Simulation summary

With HSE06 on r2SCAN geometries, we obtain for interstitial Cl at the 30° Shockley partial in Si (Fd-3m) (Burgers vector 1/6⟨112⟩, line along ⟨110⟩, glide plane (111), core structure: glide set, with its core atoms paired along the line, one defect per 15.4 Å of line) (remark: not checked against measurements) a most stable charge state (at the core, Fermi level at mid-gap) of -1 e, a most stable charge state (in the bulk, Fermi level at mid-gap) of 1 e, a transition level above the bulk valence band (+1/-1, at the core) of 0.41 eV and a transition level above the bulk valence band (+1/0, in the bulk) of 1.10 eV.
With HSE06 on r2SCAN geometries, we obtain for an extra In atom in amorphous Ta2O5 (Fermi level at mid-gap) (remark: not checked against measurements; a learned potential made the glass) a most stable charge state of 3 e.
Calculations on Co_i in amorphous GeSe2 (EF at midgap) with DFT-r2SCAN (remark: not checked against measurements; a learned potential made the glass; the guest binds to a flaw of the glass in some cells) yield a most stable charge state of 0.00 e.
With PBEsol on r2SCAN geometries, we obtain for La_i in amorphous Ta2O5 (EF at midgap) (remark: not checked against measurements; a learned potential made the glass) a most stable charge state of 3 e.
Calculations on Ti_Si at the Si core of the basal-plane 90° Shockley partial dislocation in silicon carbide (SiC) (P6_3mc) (4H polytype, Burgers vector 1/3⟨1-100⟩, line along ⟨11-20⟩, glide plane (0001), core structure: glide set, with the single-period reconstruction, one defect per 12.3 Å of line) with HSE06 on r2SCAN geometries (remark: not checked against measurements) yield a most stable charge state (at the core, Fermi level at mid-gap) of 0.00 e, a most stable charge state (in the bulk, Fermi level at mid-gap) of 0.00 e, a transition level above the bulk valence band (+2/+1, at the core) of 0.98 eV, a transition level above the bulk valence band (+1/0, at the core) of 1.18 eV and a transition level above the bulk valence band (0/-1, in the bulk) of 3.00 eV.
With HSE06 on r2SCAN geometries, we obtain for Si_As at the As core of the 30° Shockley partial dislocation in gallium(III) arsenide (GaAs) (F-43m) (Burgers vector 1/6⟨112⟩, line along ⟨110⟩, glide plane (111), core structure: glide set, with its core atoms paired along the line, one defect per 16.0 Å of line) (remark: not checked against measurements) a most stable charge state (at the core, Fermi level at mid-gap) of -1 e and a most stable charge state (in the bulk, Fermi level at mid-gap) of -1 e.
Calculations on Na_i in a-Si:H ([H] = 10 at.%) (EF at midgap) with DD-PBE0 on r2SCAN geometries (remark: not checked against measurements; a learned potential made the glass) yield a most stable charge state of 1 e.
Calculations on an interstitial In solute atom in hydrogenated amorphous silicon carbonitride SiCN:H (39% H) (EF at midgap) with DFT-r2SCAN (remark: not checked against measurements; the glass is a bond-switching model) yield a most stable charge state of 1 e.
With r2SCAN+rVV10 on r2SCAN geometries, we obtain for Ru_i in amorphous Al2SiO5 (EF at midgap) (remark: not checked against measurements; a learned potential made the glass; a higher charge may be more stable) a most stable charge state of 1 e.
Calculations on Bi_i in amorphous Si3N4 (EF at midgap) with r2SCAN+rVV10 on r2SCAN geometries (remark: not checked against measurements; a learned potential made the glass; the guest binds to a flaw of the glass in some cells) yield a most stable charge state of 1 e.
Calculations on Li_i in amorphous Nb2O5 (EF at midgap) with HSE06 on r2SCAN geometries (remark: not checked against measurements; a learned potential made the glass) yield a most stable charge state of 1 e.
With PBEsol on r2SCAN geometries, we obtain for an interstitial Li solute atom in organically modified silicate glass (SiCOH) with two methyl groups to every three Si (EF at midgap) (remark: not checked against measurements; the glass is a bond-switching model) a most stable charge state of 1 e.
Calculations on Al_i in amorphous La2Si2O7 (EF at midgap) with HSE06 on r2SCAN geometries (remark: not checked against measurements; a learned potential made the glass) yield a most stable charge state of 3 e.
With DD-PBE0 on r2SCAN geometries, we obtain for an extra Na atom in amorphous Zr2Al2O7 (Fermi level at mid-gap) (remark: not checked against measurements; a learned potential made the glass) a most stable charge state of 1 e.
Calculations on Ni_i in amorphous CaMgSi2O6 (EF at midgap) with r2SCAN+rVV10 on r2SCAN geometries (remark: not checked against measurements; a learned potential made the glass) yield a most stable charge state of 1 e.
Calculations on the Ga interstitial defect in hydrogenated a-C with 36 at.% H (EF at midgap) with PBEsol on r2SCAN geometries (remark: not checked against measurements; the glass is a bond-switching model; no lower charge was tried; charge or spin leaves the guest in some cells) yield a most stable charge state of 0.00 e.
With r2SCAN+rVV10 on r2SCAN geometries, we obtain for a single Li impurity atom in H-free SiOC glass with 9% C (EF at midgap) (remark: not checked against measurements; the glass is a bond-switching model) a most stable charge state of 1 e.
With PBEsol on r2SCAN geometries, we obtain for Na_i in amorphous Zn2SiO4 (EF at midgap) (remark: not checked against measurements; a learned potential made the glass) a most stable charge state of 1 e.
Calculations on an extra Li atom in amorphous Si4O5N2 (Fermi level at mid-gap) with r2SCAN+rVV10 on r2SCAN geometries (remark: not checked against measurements; a learned potential made the glass) yield a most stable charge state of 1 e.
Calculations on an extra Li atom in amorphous SiO2 with one OH group per six Si (EF at midgap) with PBEsol on r2SCAN geometries (remark: not checked against measurements; the glass is a bond-switching model) yield a most stable charge state of 1 e.
With PBEsol on r2SCAN geometries, we obtain for Ca_i in amorphous Ta2O5 (EF at midgap) (remark: not checked against measurements; a learned potential made the glass) a most stable charge state of 2 e.
With DD-PBE0 on r2SCAN geometries, we obtain for an extra K atom in amorphous LaAlO3 (Fermi level at mid-gap) (remark: not checked against measurements; a learned potential made the glass) a most stable charge state of 1 e.
With DD-PBE0 on r2SCAN geometries, we obtain for an extra K atom in organosilicate glass (SiCOH) with one methyl group to three Si (EF at midgap) (remark: not checked against measurements; the glass is a bond-switching model) a most stable charge state of 1 e.
With DFT-r2SCAN, we obtain for Ir_i in amorphous Si3N4 (EF at midgap) (remark: not checked against measurements; a learned potential made the glass; no lower charge was tried; the guest binds to a flaw of the glass in some cells) a most stable charge state of -1 e.